ωB97M-V/SMD//B3LYP-D4 gives the aqueous Si–N cleavage intermediate of Si(NH2)3-NHCH3 (cluster model for SiCN) with HF2⁻ as the attacking species (3 further explicit waters, etchant at 1 mol/L, associative path; at this point: adduct) a bond order (Wiberg) of the Si–N linkage to the departing fragment of 0.40, an IAO net charge q(Si) of the central atom of 1.76 e, a leaving N atom charge (IAO) of -0.63 e and a WBI(Si–F, new bond) of 0.48.

PBE0-D3(BJ)//ωB97X-D3(BJ) gives the fragmentation of gaseous SnF(OH)2 into SnF(OH) and OH⁻ upon electron capture (remark: not checked against measurements) a thermochemical onset at 0 K of 0.09 eV.

HSE06 on r2SCAN geometries gives an O atom (bonded to 2 In and 1 Zn at 1.86 to 2.09 Å) in In-Ga-Zn oxide (amorphous, 2:1:2 metal atomic ratio) (defect-free, quenched sample 1) (remark: such values missed their lab check; a learned potential made the glass) an electric quadrupole coupling constant C_Q of the O-17 nucleus of 4.54 MHz.

HSE06 ΔSCF on r2SCAN+rVV10 geometries gives a surface In atom (bonded to 3 O and 3 F; 1.9 Å below the surface's top heavy atom; one of 3 alike) of fluorinated bixbyite In2O3(111) surface (10.1 F/nm²) (remark: its lab check passed, but had no case like this; one of several forms of this termination) an In 3d5/2 core-level shift with respect to the substrate line of 0.82 eV.

LAK on r2SCAN geometries gives an O atom (bonded to 2 Ga and 1 Zn at 1.86 to 1.93 Å) in Ga-Zn-O in the amorphous phase (Ga:Zn at. ratio 1:2) (defect-free, quenched sample 1) (remark: such values missed their lab check; a learned potential made the glass) an electric quadrupole coupling constant C_Q of the O-17 nucleus of 5.42 MHz.

r2SCAN+rVV10 predicts that single Cs adatom on a free-standing pristine 1H-MoTe2 monolayer (at its deepest site) (remark: the spin state depends on the k-mesh) has a Hirshfeld magnetic moment of Cs of 0.00 μ_B and a net spin moment of 1 μ_B.

r2SCAN + transition-state theory gives interstitial H in amorphous Ga-Zn oxide (Ga:Zn = 2:1) (168-atom sample no. 7) (remark: a learned potential made the glass; the activation energy is too high, to judge by measurements) a diffusion activation energy of the defect (charge state +1, 100–400 °C) of 1.11 eV and a log10 D0 (cm²/s), q = +1, 100–400 °C of -1.7.

DFT-r2SCAN gives a Mg(Ga)-H(i) pair in GaP (gallium phosphide) (in its lowest form at each charge) (remark: not checked against measurements) a relaxation volume in charge state 0 of 15.5 Å^3, a dE_f/dε for biaxial strain in the (001) plane, tension positive, q = 0 of -97 meV/%, a dE_f/dε for uniaxial stress ∥ [110] (ε > 0 in tension, q = 0, min. over orientations) of -51 meV/% and a strain derivative of the defect formation energy for uniaxial stress along [110] (tensile strain positive), charge state 0, maximum over defect orientations of -45 meV/%.

harmonic transition-state theory on RPBE//rev-vdW-DF2 predicts that the reaction Ru(cod)(CO)3* → Ru(cod)(CO)2* + CO* on Ru(0001) (cod: 1,5-cyclooctadiene) (remark: a ligand is bound by another atom than usual; the saddle is mainly another motion than the bond's breaking) has a log10(kf/s⁻¹) at 200 °C of 13.0, a log10(kf/s⁻¹) at 300 °C of 13.1 and a log10(kf/s⁻¹) at 400 °C of 13.1.

harmonic transition-state theory on r2SCAN+rVV10//rev-vdW-DF2 gives the reaction O2* → 2 O* on Ni/Si-terminated NiSi(010) (axes b < a < c) (remark: the same calculation in rev-vdW-DF2 missed its lab check on barriers; it probably has a faster way to split; no saddle was found on the path) a log10(kf/s⁻¹) at 200 °C of 13.0, a log10(kf/s⁻¹) at 300 °C of 13.1, a log10(kf/s⁻¹) at 400 °C of 13.1, a common logarithm of the rate constant of the back reaction in s⁻¹ per site, at 300 °C and unit coverages of -23.4 and a log₁₀ of the surface reaction probability per collision from the gas phase at 300 °C of 0.0.

DFT-r2SCAN gives an In atom (bonded to 6 O; 3.91 Å from the defect) at an O vacancy (charge 0; the missing O was bonded to 3 Ga; nearest metals Ga at 1.5 Å, Ga at 1.6 Å, Ga at 2.2 Å, Ga at 3.5 Å and Ga at 3.9 Å) in amorphous In-Ga oxide (In:Ga = 1:5) (remark: such values missed their lab check, which had only other elements; a learned potential made the glass) a quadrupole coupling constant C_Q of ¹¹⁵In of 131 MHz and a ηQ of 0.36.

ωB97M(2) with measured sublimation enthalpies gives the reaction Pt(CH2CHCH2)2(g) + H2(g) → Pt(s) + 2 CH3CHCH2(g) (remark: the same calculation in ωB97M-V missed its lab check) a heat of reaction at 298 K (ΔH) of -1.83 eV.

ωB97M-V/SMD//B3LYP-D4 with 12 explicit outer waters predicts that the aqueous conversion of Hf(SO4)(OH)2(H2O)3, HSO4⁻ and H⁺ into Hf(SO4)2(H2O)4 plus H2O (ligand, in any protonation state: sulfate) (remark: not checked against measurements, and ωB97M-V/SMD's mean absolute error on binding constants is 1.8 log units) has a log Keq at 25 °C of 11.5 and a standard Gibbs free energy change for the reaction at 25 °C of -65.6 kJ mol⁻¹.

DFT-r2SCAN predicts that In on Ta's site in θ-TaN (space group P-6m2) (remark: not checked against measurements) has a lowest eigenvalue of the elastic dipole tensor (positive for lattice expansion) of 8.8 eV, an intermediate principal elastic dipole component (sign convention: positive = expansive) of 8.8 eV and a maximum eigenvalue of the elastic dipole tensor Pij (positive = expansive) of 12.3 eV.

DFT-r2SCAN predicts that the Co(i) defect in monoclinic hafnium oxide (space group P2_1/c) (net spin 1 μB at charge 0 and 0 μB at charge -1) has a generalised configuration coordinate offset ΔQ between the 0 and -1 charge states of 2.71 amu^½ Å and a maximum ionic displacement between the 0 and -1 charge states of 0.15 Å.

RPBE predicts that the metal-to-metal interface of fcc Ir(111) with an interfacial Si dose of 12.1 × 10¹⁴ at/cm² (listed from the bottom up, close-packed rows parallel, the two leads twinned) (remark: the same calculation in r2SCAN missed its lab check; an idealized interface) has a lowest work of separation over all cuts of 2.98 J m-2.

ωB97X-D3(BJ) gives gaseous InH2(OiPr)⁻ (doublet, anion of: dihydrido(isopropoxo)indium) a Hirshfeld spin population on the isopropoxide ligand of 0.09.

r2SCAN with HSE06 band edges gives the Ru(C) defect in cubic diamond (carbon) (in the growth that favours it most, with chemical potentials relative to the elements of 0 eV for Ru and 0.12 eV for C) (remark: not converged with the cell's size; not checked against measurements) a formation energy in the +1 charge state with the Fermi level at the valence band maximum of 8.86 eV, a formation energy in the 0 charge state with the Fermi level at the valence band maximum of 9.21 eV, a formation energy in the -1 charge state with the Fermi level at the valence band maximum of 14.18 eV and a formation energy with the Fermi level at midgap of 9.21 eV.

r2SCAN on r2SCAN+rVV10 geometries predicts that a Cl atom (in ClMoO2; bonded to Mo, and to Sn of the surface) of the adsorbed product of the step MoO2Cl2 → MoO2Cl* + Cl* on pristine (110) facet of rutile-type SnO2 (coverage 0.78 per nm²) (remark: the product may have lower forms) has a ground-state Bader charge of Cl of -0.53 e, a Q_Bader of Cl (final state, incl. core-hole charge) of 0.08 e and an adsorbate Bader electron gain in the core-hole state (overstates charge transfer) of 0.33.

rev-vdW-DF2 predicts that a pseudomorphic V film on Fe(110) (remark: the same calculation in r2SCAN+rVV10 missed its lab check on wetting; the program warned about an electronic state) has a first-layer binding energy per atom with respect to isolated gas-phase atoms (positive if bound) of 5.56 eV.

r2SCAN-D4//rev-vdW-DF2 predicts that solid Ir(cod)(C5H5) (molecular crystal, space group P21/c, 4 formula units per primitive cell, hypothetical packing copied from the Co analogue) (remark: the same calculation in rev-vdW-DF2 missed its lab check on differences between like compounds) has a static sublimation energy without vibrational contributions of 98.1 kJ mol⁻¹, an approximate solid-to-gas enthalpy change at 298 K (static energy change − 2RT) of 93.1 kJ mol⁻¹ and a static sublimation energy (D4 dispersion term only) of 64.0 kJ mol⁻¹.

r2SCAN+rVV10 gives HfO2:(Nb,N) in the polar Pca2₁ phase, 6.25% cation-site Nb and 3.12% anion-site N (stress-free, one quasi-random Hf30Nb2O62N2 cell) a volume per cation of 33.04 Å^3 and a mean polar displacement of the anions from their fluorite sites of 0.282 Å.

r2SCAN-D4/SMD//B3LYP-D4 predicts that the reaction in which H2O2 oxidizes the Si-Si bond of the silicon model cluster Si(SiH3)2(OH)-SiH3 in water (6 further explicit waters, etchant at 1 mol/L, multistep oxidation) (remark: this method missed its lab check) has a ΔG‡ at 25 °C (maximum rise in G from the reactants or any prior minimum) of 68.4 kJ mol⁻¹ and a decadic logarithm of the Eyring–Polanyi rate per bond in s⁻¹ at 25 °C with etchant at 1 mol dm⁻³ of 0.8.

ωB97M-V//r2SCAN+rVV10 predicts that the reaction [C4H7O2]* + Hf(NMe2)4 → NMe2* + [C4H7O2]Hf(NMe2)3 (Hf(NMe2)4 = tetrakis(dimethylamido)hafnium) at a full inhibitor layer of butanoic acid (bound by nPrCOOH + NH2* → C4H7O2* + NH3; 4.3 per nm²) on amorphous Si3N4 with 4.3 NH2 and 4.3 NH per 100 Å² of surface (1.16 nm² cell) (remark: not checked against measurements; from a constrained structure, not a true saddle; its edge-sharing tetrahedra may be unusually reactive; one patch of a glass that a learned potential made; the slab has a lower form) has an apparent activation energy relative to the separated reactants of 3.76 eV and a barrier height measured from the adsorbed state of 4.57 eV.

rev-vdW-DF2//r2SCAN+rVV10 predicts that the reaction O-WF5* + AlEt3 → O-WEtF4* + AlEt2F (ligand swap with a co-reactant; following O-H* + WF6 → O-WF5* + HF; the grafted W is bonded to one O of the surface) on α-cristobalite SiO2(101) with 4.9 Q3 silanols (single Si-OH) per nm² (1.63 nm² cell) (remark: not checked against measurements) has a ΔE_ads before reaction (negative if bound) of -1.09 eV, an E(separated products) − E(separated reactants) of -0.46 eV, a reaction energy for the lowest-energy site found, between separated reactants and separated products of -0.58 eV, a product-complex energy relative to the separated reactants (products adsorbed, not yet desorbed) of -1.79 eV and a product desorption energy of 1.33 eV.

harmonic transition-state theory on optB88-vdW//rev-vdW-DF2 predicts that Cl transfer from Al(Me-amd)Cl* to the Al/Ni-terminated NiAl(110) surface to give Al(Me-amd)* and Cl* (Me-amd: N,N'-dimethylacetamidinate) (remark: the same calculation in rev-vdW-DF2 missed its lab check on barriers) has a log10(kf/s⁻¹) at 200 °C of 7.4, a log10(kf/s⁻¹) at 300 °C of 8.7, a log10(kf/s⁻¹) at 400 °C of 9.6 and a common logarithm of the rate constant of the back reaction in s⁻¹ per site, at 300 °C and unit coverages of 13.1.

HSE06 (partly with r2SCAN force constants) + T-matrix and Boltzmann transport gives the Mo(C) defect in 4H-silicon carbide (4H polytype, hexagonal (h) C site, charge +2, Mo relaxed off the site, like an interstitial beside a vacancy, no free-carrier scattering, 1e20 defects/cm³, averaged over directions) (remark: the same calculation in r2SCAN missed its lab check on dopants that give free carriers; the defect's scattering is probably a little low; from a small supercell, whose images affect the defect strongly) a lattice contribution to the thermal conductivity at 200 K of 191 W/(m·K), a lattice contribution to the thermal conductivity at 400 K of 99.2 W/(m·K) and a lattice contribution to the thermal conductivity at 600 K of 73.3 W/(m·K).

r2SCAN+rVV10 gives the 2-cation-layer rutile (P42/mnm) TiO2(110) slab in vacuum (bare) (remark: not checked against measurements) a cation layer 1 effective coordination number (layers numbered from the surface, mean of top and bottom) of 4.9.

DFT (LDA) predicts that polar orthorhombic (Pca21) ZrO2 with Mo on 12.5% of the cation sites and compensating vacancies on 6.25% of the cation sites (stress-free, one quasi-random Zr26Mo4O64 cell, single domain, axis 1 the long one and 3 along the polarization as counted from fluorite) (remark: not checked against measurements; uncertain, as one strain is very soft) has a d31 of -3.3 pm/V, a d32 of -4.3 pm/V, a d15 of -3.6 pm/V and a d24 of 14.9 pm/V.

harmonic transition-state theory on rev-vdW-DF2 gives the conversion of adsorbed RhCl(PF3)2 and adsorbed aluminum into adsorbed Rh(PF3)2 and adsorbed AlCl on Rh(211) (remark: this method missed its lab check on barriers; a bond is so stretched that an adsorbate may be little more than its pieces; the barrier may be far too high, as the path may not begin at the reactant's lowest pose; only an estimate, as no saddle converged) a log10 k_fwd (s⁻¹ per site, unit coverages) at 200 °C of 8.5, a log10 k_fwd (s⁻¹ per site, unit coverages) at 300 °C of 9.2 and a log10 k_fwd (s⁻¹ per site, unit coverages) at 400 °C of 9.7.

transition-state theory on r2SCAN+rVV10 predicts that p-toluidine adsorbed on clean W(110) surface (1.13 nm² cell) has an Arrhenius activation energy for molecular desorption (250 °C) of 3.81 eV, a base-10 logarithm of the Arrhenius A factor for non-dissociative desorption in s⁻¹ at 250 °C of 20.4, a log10 of the molecular desorption rate constant in s⁻¹ at 150 °C of -25.0, a log10 of the molecular desorption rate constant in s⁻¹ at 250 °C of -16.3, a log10 of the molecular desorption rate constant in s⁻¹ at 350 °C of -10.4 and a log10 of the molecular desorption rate constant in s⁻¹ at 450 °C of -6.2.

ωB97M(2)//PBE0-D3(BJ) predicts that the gas-phase reaction BiH2(OEt) → BiH + EtOH (remark: not checked against measurements; the products need a change of spin) has an enthalpy of activation at 298 K (one step) of 149.0 kJ mol⁻¹.